Relaxed structures from a DFT study of Te on Sb's site at the Ga core of the 30° Shockley partial in GaSb (F-43m)

They can include metastable forms and reference structures, such as a clean host or a free molecule. Learned potentials proposed many of the starting structures, and made any amorphous part.

The defect in the dipole's cell (Ga288Sb287Te, net moment 0.3 μB), relaxed in r2SCAN:
576
Lattice="23.1983 -21.2788 1.0439 21.9976 21.2788 -0.9209 0 0 17.3492" pbc="T T T"
Sb 13.517 10.179 -0.389
Ga 16.04 11.055 -0.251
Ga 31.073 11.067 -0.311
Sb 18.605 6.636 -0.194
Sb 26.128 6.624 -0.163
Ga 21.115 7.511 -0.16
Ga 28.621 7.506 -0.221
Sb 21.087 10.166 -0.174
Sb 28.591 10.156 -0.225
Ga 23.593 11.046 -0.169
Sb 16.069 13.724 -0.225
Ga 26.094 14.588 -0.163
Sb 23.708 3.084 -0.075
Ga 18.673 3.982 -0.119
Ga 26.199 3.972 -0.104
Sb 23.594 13.703 -0.132
Ga 18.594 14.595 -0.145
Sb 26.122 17.243 -0.082
Sb 18.662 17.254 -0.053
Ga 21.184 18.155 -0.027
Ga 16.462 0.449 0.066
Ga 23.829 0.432 0.052
Sb 14.019 -0.484 0.161
Ga 14.038 -3.144 0.312
Ga 29.064 -3.096 0.262
Sb 34.223 -3.886 0.434
Ga 11.61 -6.825 0.504
Ga 34.207 -6.572 0.537
Sb 11.628 -4.213 0.513
Sb 9.079 -7.582 0.643
Ga 6.61 -3.132 0.775
Ga 36.761 -3.046 0.934
Sb 6.649 -0.456 0.935
Ga 4.213 0.48 1.045
Sb 44.592 -0.456 1.176
Ga 42.12 0.456 1.251
Sb 4.564 3.12 1.295
Sb 36.914 -0.396 1.409
Ga 7.12 3.986 1.364
Sb 7.18 6.647 1.472
Ga 37.306 4.077 1.64
Sb 37.353 6.71 1.662
Ga 9.717 7.498 1.689
Sb 12.364 3.041 1.835
Sb 34.827 3.23 1.831
Ga 32.358 7.566 1.801
Sb 32.341 10.204 1.828
Ga 12.255 11.093 1.753
Sb 14.811 6.633 1.865
Sb 29.885 6.637 1.937
Sb 17.311 10.178 1.932
Sb 10.366 -0.674 2.011
Ga 14.867 3.973 1.96
Ga 29.943 3.983 2.006
Sb 22.374 6.625 2.018
Ga 17.327 7.517 1.958
Ga 24.873 7.505 2.008
Sb 24.842 10.158 1.996
Ga 27.34 11.038 1.953
Ga 19.827 11.052 1.991
Sb 19.841 13.711 2.027
Sb 27.332 13.688 1.986
Ga 22.351 14.596 2.047
Sb 32.516 -0.435 2.129
Sb 19.944 3.091 2.072
Sb 27.461 3.088 2.065
Ga 22.444 3.971 2.082
Sb 22.403 17.254 2.136
Ga 24.91 18.152 2.114
Sb 25.133 -0.455 2.21
Ga 20.098 0.443 2.246
Ga 27.624 0.436 2.164
Ga 22.77 -17.262 2.342
Sb 17.612 -0.45 2.295
Ga 12.737 0.437 2.276
Sb 20.265 -18.16 2.381
Sb 22.835 -14.608 2.425
Ga 25.347 -13.724 2.435
Ga 22.832 -6.64 2.437
Sb 22.771 -3.987 2.369
Ga 17.755 -3.102 2.399
Ga 25.272 -3.106 2.372
Ga 17.85 -13.699 2.496
Sb 17.854 -11.052 2.521
Sb 25.37 -11.067 2.467
Ga 20.354 -10.172 2.471
Ga 27.885 -10.188 2.514
Sb 20.331 -7.521 2.455
Sb 27.877 -7.529 2.488
Ga 15.315 -6.66 2.54
Sb 15.274 -4.008 2.489
Sb 30.35 -3.98 2.472
Ga 32.857 -3.053 2.53
Ga 30.392 -6.64 2.571
Ga 10.338 -3.262 2.62
Sb 32.942 -11.1 2.679
Ga 12.848 -10.218 2.663
Sb 12.835 -7.577 2.696
Sb 35.477 -7.505 2.738
Ga 34.793 0.723 2.669
Ga 7.826 -6.714 2.83
Sb 7.843 -4.073 2.89
Ga 38.007 -6.656 2.979
Ga 8.107 0.453 2.995
Sb 38.067 -3.993 3.069
Ga 40.614 -3.126 3.168
Sb 3.047 -0.459 3.216
Ga 0.575 0.458 3.282
Sb 40.886 -0.47 3.398
Ga 38.425 0.407 3.499
Sb 8.429 3.069 3.518
Sb 38.539 3.094 3.735
Ga 10.998 3.881 3.929
Sb 10.995 6.572 3.889
Ga 36.107 7.57 3.852
Sb 13.518 10.178 3.949
Ga 33.618 4.179 3.992
Sb 33.587 6.784 3.983
Ga 13.514 7.498 4.008
Ga 31.093 11.054 4.024
Sb 18.598 6.631 4.144
Ga 28.632 7.52 4.112
Sb 28.598 10.169 4.11
Ga 16.039 11.059 4.09
Sb 16.061 13.727 4.118
Sb 16.153 3.089 4.171
Sb 31.205 3.094 4.156
Ga 18.666 3.974 4.222
Ga 26.202 3.971 4.23
Sb 26.14 6.625 4.172
Ga 21.108 7.508 4.179
Sb 21.087 10.166 4.161
Ga 23.593 11.049 4.168
Sb 23.604 13.707 4.203
Ga 18.585 14.596 4.2
Ga 26.108 14.595 4.173
Ga 31.27 0.414 4.307
Sb 23.714 3.087 4.259
Sb 18.642 17.254 4.294
Sb 26.158 17.254 4.25
Ga 21.161 18.153 4.318
Sb 21.396 -0.45 4.399
Sb 28.803 -0.455 4.389
Ga 16.295 0.445 4.434
Ga 23.881 0.436 4.373
Sb 23.997 -18.16 4.504
Ga 26.52 -17.262 4.516
Ga 21.51 -3.102 4.529
Ga 19.022 -17.263 4.568
Sb 19.085 -14.608 4.643
Sb 26.595 -14.606 4.607
Ga 21.586 -13.72 4.603
Sb 21.6 -11.064 4.635
Ga 24.107 -10.182 4.632
Sb 24.089 -7.527 4.615
Ga 26.599 -6.651 4.642
Ga 19.078 -6.642 4.627
Sb 19.019 -3.991 4.564
Sb 26.542 -3.996 4.563
Ga 29.046 -3.1 4.604
Sb 13.796 -0.479 4.554
Ga 29.121 -13.727 4.674
Sb 29.157 -11.063 4.696
Ga 16.606 -10.177 4.702
Sb 16.584 -7.53 4.693
Ga 14.012 -3.126 4.654
Sb 14.119 -11.079 4.798
Ga 31.682 -10.181 4.821
Sb 31.697 -7.504 4.763
Sb 34.245 -3.882 4.761
Ga 11.547 -6.651 4.852
Ga 34.216 -6.568 4.866
Sb 11.524 -3.982 4.866
Sb 9.073 -7.577 4.981
Ga 6.669 -3.144 5.105
Ga 36.81 -3.083 5.241
Sb 6.912 -0.478 5.211
Ga 34.893 0.705 5.181
Ga 4.413 0.453 5.335
Sb 44.51 -0.458 5.549
Ga 42.036 0.455 5.629
Sb 4.591 3.11 5.622
Sb 37.178 -0.461 5.679
Ga 7.135 3.978 5.683
Sb 7.191 6.643 5.797
Ga 37.338 4.069 5.917
Sb 37.364 6.704 5.992
Ga 9.724 7.497 6.019
Sb 34.872 3.202 6.076
Ga 12.255 11.095 6.089
Sb 12.324 3.024 6.191
Sb 14.799 6.618 6.208
Ga 32.35 7.577 6.187
Sb 32.339 10.212 6.19
Ga 14.846 3.951 6.305
Ga 29.933 3.989 6.302
Sb 29.878 6.642 6.276
Ga 17.319 7.506 6.297
Ga 24.876 7.503 6.339
Sb 17.309 10.169 6.267
Sb 24.841 10.156 6.332
Ga 19.826 11.045 6.328
Ga 27.339 11.033 6.292
Sb 27.326 13.682 6.33
Sb 32.742 -0.378 6.405
Sb 19.95 3.092 6.407
Sb 27.454 3.089 6.407
Ga 22.448 3.971 6.418
Sb 22.377 6.625 6.352
Sb 19.847 13.705 6.359
Ga 22.356 14.595 6.38
Ga 24.92 18.158 6.437
Ga 20.126 0.443 6.542
Ga 27.573 0.436 6.549
Sb 22.414 17.252 6.461
Sb 17.646 -0.455 6.565
Sb 25.097 -0.458 6.578
Sb 20.247 -18.161 6.72
Ga 22.756 -17.261 6.684
Sb 22.766 -3.989 6.712
Ga 17.758 -3.107 6.723
Ga 25.266 -3.108 6.712
Sb 22.828 -14.606 6.764
Ga 17.856 -13.699 6.825
Ga 25.34 -13.716 6.774
Sb 25.37 -11.06 6.804
Ga 20.354 -10.173 6.811
Sb 20.327 -7.521 6.799
Sb 27.887 -7.519 6.824
Ga 22.829 -6.642 6.779
Sb 15.278 -4.013 6.809
Sb 30.373 -3.959 6.801
Ga 32.884 -3.013 6.841
Ga 12.572 0.424 6.774
Sb 17.856 -11.052 6.861
Ga 27.888 -10.18 6.853
Ga 15.321 -6.663 6.865
Ga 30.405 -6.624 6.902
Sb 32.943 -11.101 7.015
Ga 12.848 -10.22 6.966
Sb 12.839 -7.581 6.963
Sb 35.472 -7.503 7.077
Ga 10.307 -3.257 7.144
Ga 7.82 -6.726 7.174
Ga 38 -6.655 7.327
Sb 7.818 -4.087 7.262
Sb 38.05 -3.99 7.427
Ga 40.591 -3.118 7.516
Sb 3.103 -0.451 7.479
Ga 7.935 0.478 7.499
Ga 0.628 0.459 7.56
Sb 10.29 -0.666 7.757
Sb 40.772 -0.454 7.791
Ga 38.296 0.494 7.918
Sb 8.39 3.089 7.874
Sb 38.511 3.149 8.08
Sb 10.985 6.579 8.231
Ga 36.107 7.569 8.181
Ga 10.976 3.891 8.279
Ga 33.635 4.01 8.295
Sb 33.626 6.666 8.307
Ga 13.507 7.5 8.346
Sb 13.518 10.178 8.284
Ga 16.042 11.05 8.426
Ga 31.074 11.065 8.366
Sb 16.073 13.717 8.449
Ga 31.4 0.485 8.546
Sb 16.172 3.086 8.506
Sb 31.171 3.125 8.481
Sb 18.605 6.637 8.48
Sb 26.128 6.624 8.512
Ga 21.115 7.511 8.514
Ga 28.621 7.505 8.454
Sb 21.087 10.166 8.5
Sb 28.591 10.156 8.45
Ga 23.593 11.046 8.506
Sb 23.594 13.703 8.542
Ga 18.596 14.592 8.53
Ga 26.094 14.588 8.512
Sb 23.709 3.084 8.6
Ga 18.673 3.982 8.555
Ga 26.2 3.972 8.57
Sb 26.121 17.243 8.591
Sb 18.666 17.252 8.614
Ga 21.187 18.154 8.648
Sb 28.913 -0.446 8.687
Ga 16.462 0.449 8.74
Ga 23.83 0.432 8.729
Sb 24.008 -18.16 8.83
Ga 26.53 -17.264 8.842
Sb 14.019 -0.484 8.835
Sb 21.342 -0.451 8.751
Ga 19.019 -17.261 8.91
Sb 26.6 -14.607 8.934
Ga 21.583 -13.72 8.942
Sb 19.004 -3.988 8.904
Sb 26.552 -3.987 8.897
Ga 21.497 -3.102 8.868
Ga 29.06 -3.096 8.931
Sb 19.08 -14.606 8.982
Ga 29.128 -13.737 9.004
Sb 21.604 -11.064 8.973
Sb 29.157 -11.07 9.03
Ga 16.594 -10.183 9.039
Ga 24.11 -10.18 8.971
Sb 16.568 -7.533 9.034
Sb 24.097 -7.524 8.952
Ga 19.062 -6.641 8.967
Ga 26.608 -6.644 8.976
Ga 14.038 -3.144 8.987
Sb 14.096 -11.063 9.134
Sb 31.69 -7.505 9.101
Sb 34.221 -3.882 9.096
Ga 31.681 -10.184 9.157
Ga 11.609 -6.825 9.18
Ga 34.207 -6.57 9.204
Sb 11.628 -4.213 9.188
Sb 9.079 -7.583 9.318
Ga 6.61 -3.132 9.45
Ga 36.764 -3.06 9.586
Sb 6.648 -0.456 9.609
Ga 4.213 0.48 9.719
Sb 44.594 -0.458 9.856
Ga 42.121 0.451 9.914
Sb 4.564 3.12 9.969
Ga 7.12 3.986 10.039
Sb 36.933 -0.407 10.053
Sb 7.18 6.648 10.146
Ga 37.313 4.061 10.287
Sb 37.355 6.698 10.332
Ga 9.717 7.498 10.363
Ga 12.256 11.091 10.427
Sb 12.363 3.041 10.51
Sb 34.83 3.226 10.502
Sb 14.811 6.633 10.539
Ga 32.359 7.562 10.477
Sb 32.342 10.201 10.505
Ga 14.866 3.973 10.634
Sb 29.886 6.637 10.612
Ga 17.328 7.515 10.634
Sb 17.312 10.175 10.609
Ga 27.339 11.038 10.627
Sb 10.366 -0.673 10.684
Sb 19.944 3.091 10.747
Sb 27.463 3.089 10.741
Ga 29.944 3.983 10.678
Sb 22.373 6.624 10.692
Ga 24.873 7.505 10.682
Sb 24.842 10.158 10.671
Ga 19.828 11.05 10.666
Sb 19.844 13.709 10.702
Sb 27.332 13.688 10.66
Ga 22.353 14.595 10.723
Sb 32.515 -0.43 10.802
Ga 27.626 0.436 10.842
Ga 22.444 3.971 10.756
Sb 22.405 17.252 10.81
Ga 24.912 18.152 10.789
Sb 25.135 -0.454 10.887
Ga 12.737 0.438 10.95
Ga 20.098 0.443 10.921
Sb 20.264 -18.165 11.048
Ga 22.769 -17.263 11.016
Sb 22.771 -3.987 11.044
Ga 25.272 -3.106 11.046
Sb 17.611 -0.45 10.969
Sb 22.834 -14.609 11.098
Ga 25.346 -13.725 11.109
Sb 25.369 -11.067 11.141
Ga 20.353 -10.175 11.144
Sb 20.33 -7.523 11.13
Ga 22.832 -6.64 11.112
Sb 30.345 -3.981 11.143
Ga 17.754 -3.103 11.074
Ga 17.85 -13.704 11.166
Sb 17.854 -11.056 11.195
Ga 27.885 -10.189 11.188
Sb 27.877 -7.529 11.162
Ga 15.315 -6.661 11.214
Ga 30.392 -6.641 11.243
Sb 15.274 -4.008 11.164
Ga 32.849 -3.049 11.184
Ga 12.848 -10.219 11.337
Ga 10.337 -3.261 11.295
Ga 34.818 0.699 11.276
Sb 32.942 -11.1 11.353
Sb 12.835 -7.578 11.372
Sb 35.477 -7.505 11.408
Ga 7.826 -6.714 11.504
Sb 7.842 -4.072 11.564
Ga 38.01 -6.67 11.653
Sb 38.083 -3.999 11.716
Ga 8.107 0.453 11.669
Ga 40.631 -3.136 11.842
Sb 3.05 -0.46 11.893
Ga 0.579 0.458 11.957
Sb 40.903 -0.48 12.082
Ga 38.457 0.436 12.085
Sb 8.429 3.069 12.193
Sb 38.536 3.104 12.41
Ga 36.109 7.563 12.52
Ga 10.997 3.881 12.604
Sb 10.994 6.572 12.564
Sb 13.518 10.177 12.623
Ga 33.623 4.167 12.669
Sb 33.59 6.774 12.659
Ga 13.514 7.497 12.682
Ga 31.092 11.055 12.698
Sb 16.152 3.089 12.846
Sb 31.206 3.095 12.833
Sb 18.598 6.629 12.82
Sb 26.14 6.625 12.846
Ga 28.631 7.519 12.787
Sb 21.088 10.165 12.837
Sb 28.597 10.169 12.785
Ga 23.594 11.049 12.843
Ga 16.039 11.055 12.766
Sb 16.063 13.725 12.795
Ga 26.109 14.594 12.848
Sb 23.713 3.087 12.934
Ga 18.666 3.973 12.897
Ga 26.202 3.971 12.905
Ga 21.108 7.508 12.853
Sb 23.605 13.706 12.878
Ga 18.588 14.589 12.875
Sb 26.159 17.253 12.925
Ga 23.88 0.436 13.048
Ga 31.28 0.416 12.988
Sb 18.649 17.249 12.972
Ga 21.167 18.152 12.994
Sb 21.395 -0.451 13.074
Sb 28.812 -0.454 13.067
Ga 16.294 0.445 13.109
Sb 23.998 -18.16 13.177
Ga 19.032 -17.268 13.238
Ga 26.521 -17.261 13.191
Sb 19.019 -3.992 13.239
Sb 26.543 -3.996 13.238
Ga 21.51 -3.103 13.204
Sb 13.795 -0.479 13.228
Sb 19.083 -14.611 13.315
Sb 26.596 -14.605 13.281
Ga 21.586 -13.723 13.276
Ga 29.121 -13.727 13.349
Sb 21.599 -11.066 13.309
Ga 24.107 -10.183 13.307
Sb 24.089 -7.528 13.29
Ga 26.6 -6.651 13.316
Ga 19.077 -6.643 13.301
Ga 14.011 -3.126 13.328
Ga 29.048 -3.099 13.278
Sb 29.157 -11.062 13.37
Ga 16.605 -10.179 13.375
Sb 16.584 -7.532 13.367
Sb 31.695 -7.503 13.437
Sb 34.217 -3.884 13.429
Sb 14.119 -11.084 13.471
Ga 31.683 -10.182 13.496
Ga 11.547 -6.65 13.526
Ga 34.219 -6.58 13.541
Sb 11.524 -3.981 13.541
Sb 9.073 -7.577 13.655
Ga 6.67 -3.143 13.78
Ga 34.861 0.716 13.793
Ga 36.798 -3.197 13.9
Sb 6.915 -0.479 13.886
Ga 4.417 0.454 14.01
Sb 44.514 -0.458 14.226
Ga 42.046 0.467 14.306
Sb 4.592 3.11 14.296
Te 37.222 -0.467 14.357
Ga 7.135 3.978 14.358
Sb 7.191 6.643 14.471
Ga 37.336 4.075 14.594
Sb 37.364 6.709 14.667
Ga 9.724 7.497 14.694
Sb 34.879 3.194 14.762
Ga 12.255 11.092 14.764
Sb 12.324 3.024 14.866
Sb 14.799 6.618 14.883
Ga 32.35 7.577 14.859
Sb 17.309 10.168 14.943
Sb 32.339 10.212 14.862
Ga 14.846 3.95 14.98
Ga 29.932 3.989 14.979
Sb 22.376 6.624 15.027
Sb 29.878 6.642 14.951
Ga 17.318 7.506 14.972
Ga 24.876 7.503 15.014
Sb 24.841 10.156 15.007
Ga 19.826 11.044 15.003
Ga 27.338 11.033 14.967
Sb 19.848 13.703 15.037
Sb 27.326 13.682 15.005
Sb 32.756 -0.391 15.09
Sb 19.95 3.091 15.082
Sb 27.454 3.089 15.081
Ga 22.448 3.971 15.092
Ga 22.358 14.594 15.055
Sb 22.415 17.252 15.138
Ga 24.922 18.158 15.112
Sb 17.645 -0.455 15.239
Ga 20.124 0.442 15.216
Ga 27.574 0.437 15.225
Sb 25.097 -0.458 15.252
Sb 20.252 -18.153 15.397
Ga 22.764 -17.259 15.358
Sb 22.829 -14.605 15.439
Ga 25.342 -13.715 15.449
Sb 22.767 -3.989 15.387
Ga 17.757 -3.107 15.397
Ga 25.267 -3.109 15.387
Ga 12.572 0.424 15.449
Ga 17.86 -13.7 15.499
Sb 17.856 -11.053 15.535
Sb 25.371 -11.059 15.478
Ga 20.354 -10.173 15.485
Ga 27.889 -10.18 15.528
Sb 20.327 -7.522 15.474
Sb 27.887 -7.518 15.499
Ga 15.321 -6.664 15.539
Ga 22.829 -6.642 15.454
Sb 15.277 -4.013 15.483
Sb 30.372 -3.96 15.477
Ga 32.885 -3.026 15.536
Ga 12.848 -10.221 15.638
Sb 12.839 -7.582 15.636
Ga 30.406 -6.626 15.579
Sb 32.943 -11.101 15.69
Sb 35.469 -7.504 15.755
Ga 7.819 -6.725 15.848
Ga 10.307 -3.257 15.819
Sb 7.818 -4.086 15.937
Ga 37.996 -6.654 15.999
Sb 38.05 -3.979 16.121
Ga 40.597 -3.124 16.191
Sb 3.106 -0.452 16.153
Ga 0.633 0.46 16.236
Ga 7.936 0.478 16.175
Sb 10.29 -0.666 16.433
Sb 40.78 -0.457 16.459
Sb 8.39 3.089 16.549
Ga 38.341 0.547 16.724
Sb 38.515 3.193 16.769
Sb 10.985 6.579 16.906
Ga 36.106 7.572 16.859
Ga 10.975 3.891 16.954
Ga 33.632 4.014 16.981
Sb 33.624 6.668 16.979
Ga 13.507 7.5 17.021
Ga 31.406 0.484 17.231
Sb 16.172 3.086 17.18
Sb 31.17 3.123 17.156
Sb 21.341 -0.451 17.424
Sb 28.916 -0.446 17.359
Sb 24.01 -18.159 17.506
Ga 26.532 -17.263 17.516
Ga 21.497 -3.102 17.543
Ga 19.035 -17.248 17.59
Sb 26.601 -14.607 17.609
Ga 21.588 -13.715 17.618
Sb 21.606 -11.06 17.648
Ga 24.113 -10.178 17.646
Sb 24.098 -7.523 17.626
Ga 19.062 -6.641 17.641
Sb 19.004 -3.988 17.578
Sb 26.554 -3.986 17.572
Sb 19.084 -14.596 17.659
Ga 29.128 -13.737 17.679
Sb 29.158 -11.07 17.705
Ga 16.594 -10.182 17.714
Sb 16.568 -7.532 17.708
Ga 26.609 -6.643 17.652
Sb 14.095 -11.06 17.808
Ga 31.681 -10.184 17.832
Sb 31.69 -7.506 17.778
